Computed values

| Crystal | Symmetry | Case | Theory | Result |
|---|---|---|---|---|
| Zn7Sn | Fm-3m | - | optB88-vdW+SOC | electronic DOS in a window of about ±0.2 eV centered on the Fermi energy 0.303 states/eV per atom |
| Al5 Co1 Ni1 Ru3 | P4mm | at a pressure of 8 GPa | TM | electronic DOS in a window of about ±0.2 eV centered on the Fermi energy 0.524 states/eV per atom |
| Al2 C1 Sn1 | R-3m | - | MS2 | electronic DOS in a window of about ±0.2 eV centered on the Fermi energy 0.246 states/eV per atom; mean Fermi speed 10.21 10⁵ m/s |
| Pd3Ga | P63/mmc | on the lattice of Pd3Al | HSE | electronic DOS in a window of about ±0.2 eV centered on the Fermi energy 0.313 states/eV per atom |